Simulation summary

At the RPBE//rev-vdW-DF2 level, the reaction CHCC* → CHC* + C* on Ru(10-11) shows a forward barrier E<sub>a</sub>,fwd, referenced to the adsorbed reactant of 0.96 eV.

According to RPBE//rev-vdW-DF2, the CoSi(100) surface step SiCH3(a) → CH3(a) + Si(a) (Co/Si-terminated face) has a forward barrier E<sub>a</sub>,fwd, referenced to the adsorbed reactant of 1.01 eV.

At the optB88-vdW//rev-vdW-DF2 level, the reaction MoOF* → MoF* + O* on Mo(110) precovered with 6.2 O per nm² (1.12 nm² cell) (remark: the same calculation in rev-vdW-DF2 missed its lab check on clean surfaces' barriers; the layer rearranges into a higher form than its reference, and a lower one may exist) shows a forward barrier E<sub>a</sub>,fwd, referenced to the adsorbed reactant of 0.69 eV and a change in transition-state energy from the clean surface, with both energies relative to the gas of 0.91 eV.

According to r2SCAN+rVV10//rev-vdW-DF2, the reaction NH3* → NH2* + H* on Si-terminated MnP-type RhSi(011) (axes b < a < c) (remark: the same calculation in rev-vdW-DF2 missed its lab check) has a forward barrier E<sub>a</sub>,fwd, referenced to the adsorbed reactant of 0.88 eV and an apparent activation barrier, referenced to the gas-phase reactant of -0.43 eV.